Simulation summary

RPBE//rev-vdW-DF2 run on OH adsorbed on Ni(111) (remark: the same calculation in rev-vdW-DF2 missed its lab check) finished: ΔE_form (ref. H2O(g) and H2(g)) = 0.16 eV
rev-vdW-DF2 run on SiMe3(OMe) adsorbed on bare W(110), adsorbed as the whole molecule, 0.88 per square nanometre (remark: the same calculation in r2SCAN+rVV10 missed its lab check) finished: energy of adsorption, negative when adsorption is favorable = -0.84 eV